rhombohedral AlZn3Li2 (No. 166) was studied in vdW-DF, where its average DOS within approximately ±0.4 eV of the Fermi level equals 0.264 states/eV per atom.
orthorhombic Pt3RhB4 (No. 21) was studied in r2SCAN, where its average DOS within approximately ±0.4 eV of the Fermi level equals 0.218 states/eV per atom and its maximum phonon frequency at Γ (simulation cell) equals 921.7 cm-1.
rhombohedral Sb2Ga2Al3As7 (No. 160) was studied in LDA, where its average DOS within approximately ±0.4 eV of the Fermi level equals 0.350 states/eV per atom.
Within HSE06, YTeO (Cmce) is found to have an average DOS within approximately ±0.4 eV of the Fermi level of 0.155 states/eV per atom, a Hill-averaged shear modulus GH of 30.28 GPa, an E_VRH of 81.53 GPa, a ν (Hill average) of 0.346, a speed of sound (longitudinal, polycrystalline) of 4.540 km/s and a transverse acoustic velocity vT in polycrystalline form of 2.202 km/s.
Within AM05, LaNi2As2 (Fmmm) is found to have an average DOS within approximately ±0.4 eV of the Fermi level of 0.568 states/eV per atom.
tetragonal Zn3AuIr2 (No. 123) was studied in BEEF-vdW, where its average DOS within approximately ±0.4 eV of the Fermi level equals 0.369 states/eV per atom.
orthorhombic NbTaTiC3 (No. 44) was studied in r2SCAN+SOC, where its average DOS within approximately ±0.4 eV of the Fermi level equals 0.303 states/eV per atom.
Within r2SCAN, L10 MnIr (No. 123) (+1.8% shear strain between [110] and [001]) is found to have an average DOS within approximately ±0.4 eV of the Fermi level of 1.110 states/eV per atom, a maximum phonon frequency at Γ (simulation cell) of 253.2 cm-1, a max. atomic spin moment ms of 3.434 Bohr magnetons, an energy relative to the unstrained structure of 2.155 meV per atom and a shear stress σs of 2.784 GPa.
orthorhombic Zr2Lu3YP6 (No. 38) (-1.5% biaxial strain in the (010) plane) was studied in r2SCAN, where its average DOS within approximately ±0.4 eV of the Fermi level equals 0.247 states/eV per atom, its energy relative to the unstrained structure equals 8.514 meV per atom and its direction-averaged in-plane stress σip (positive for tension) equals -4.704 GPa.
tetragonal NbW3GeSi7 (No. 99) was studied in rVV10, where its average DOS within approximately ±0.4 eV of the Fermi level equals 0.215 states/eV per atom.
tetragonal Al2Cu2MoV (No. 99) was studied in OFR2, where its average DOS within approximately ±0.4 eV of the Fermi level equals 0.498 states/eV per atom and its ΔH_mix relative to VCuAl (P4/nmm) and MoCuAl (P4/nmm) equals -6.915 meV per atom.
Within r2SCAN+D3(BJ), monoclinic SnHfSe2Te2 (No. 12) is found to have an average DOS within approximately ±0.4 eV of the Fermi level of 0.154 states/eV per atom.